[DFT (PBEsol)] sinoite (N2OSi2), Cr_i migration, path: the lowest for long-range travel along one line, charge +2 (remark: a rival form or path lies close; not checked against measurements): pressure derivative of the migration barrier, dE_m/dP = -0.1 Å³
[r2SCAN meta-GGA] rhombohedral AlLaO3 [R-3c], Ar_i migration, path: the lowest for long-range travel, charge 0 (remark: rough, as the host's stress is far from linear; a rival form or path lies close; not checked against measurements): pressure derivative of the migration barrier, dE_m/dP = 3.8 Å³, slope of migration energy vs. tensile biaxial strain in the (001) plane = -127 meV/%, smallest signed change in migration barrier per unit tensile strain over all orientations, uniaxial stress along [100] = -205 meV/%, largest (most positive) strain coefficient of the migration energy among orientations, under uniaxial tension along [100] = 125 meV/%
[HSE06 hybrid DFT] cubic O3Sc2 [Ia-3], Sc-vacancy-assisted migration of Sc-site Y, path: the lowest for long-range travel along one line, charge -3 (remark: a rival form or path lies close; not checked against measurements): pressure derivative of the migration barrier, dE_m/dP = 0.7 Å³, lowest slope of migration energy vs. tensile biaxial strain in the (001) plane among hop orientations = -140 meV/%, dE_m/dε for in-plane biaxial strain, (001) plane (ε > 0 in tension, max. over orientations) = 112 meV/%, smallest signed change in migration barrier per unit tensile strain over all orientations, uniaxial stress along [110] = -131 meV/%, largest (most positive) strain coefficient of the migration energy among orientations, under uniaxial tension along [110] = 75 meV/%
[r2SCAN meta-GGA] InP, Ga_i migration, path: the lowest for long-range travel, charge +1 (remark: this method missed its lab check): pressure derivative of the migration barrier, dE_m/dP = 2.7 Å³, slope of migration energy vs. tensile biaxial strain in the (001) plane = -10 meV/%, smallest signed change in migration barrier per unit tensile strain over all orientations, uniaxial stress along [110] = -39 meV/%, largest (most positive) strain coefficient of the migration energy among orientations, under uniaxial tension along [110] = 28 meV/%
[DFT (PBEsol)] rock-salt ZrN [Fm-3m], Ni migration by the vacancy mechanism, path: the lowest for long-range travel, on Zr's site, paired with a vacancy of Zr (remark: a rival form or path lies close; not checked against measurements): pressure derivative of the migration barrier, dE_m/dP = 5.0 Å³, lowest slope of migration energy vs. tensile biaxial strain in the (001) plane among hop orientations = -166 meV/%, dE_m/dε for in-plane biaxial strain, (001) plane (ε > 0 in tension, max. over orientations) = -111 meV/%, smallest signed change in migration barrier per unit tensile strain over all orientations, uniaxial stress along [100] = -78 meV/%, largest (most positive) strain coefficient of the migration energy among orientations, under uniaxial tension along [100] = -32 meV/%
[r2SCAN meta-GGA] θ-Al2O3 [C2/m], Ga migration by the interstitial mechanism, path: the lowest for long-range travel along one line, charge +3 (remark: a rival form or path lies close; not checked against measurements): pressure derivative of the migration barrier, dE_m/dP = -0.6 Å³, slope of migration energy vs. tensile biaxial strain in the (001) plane = -42 meV/%, strain sensitivity of the diffusion (migration) barrier, ∂Em/∂ε, uniaxial stress along [100], tension positive = 16 meV/%